First-principles data

At the DFT (PBEsol) level, Ba₂NF (space group P-3m1, trigonal) (+4.5% (0001) biaxial strain) shows an effective mass of electrons of 0.30 m_e.

According to DFT (PBEsol), K8Te3Se (space group Pm-3m) has an effective mass of electrons of 0.30 m_e.

At the DFT (PBEsol) level, Ge₃SiO₈ (space group C2/m, monoclinic) (uniaxial strain ∥ [100]: +1.5%) shows an effective mass of electrons of 0.29 m_e.

According to DFT (PBE), Al4GeSiS10 (space group Pmn21) (+0.8% biaxial strain in the (001) plane) has an effective mass of electrons of 0.35 m_e.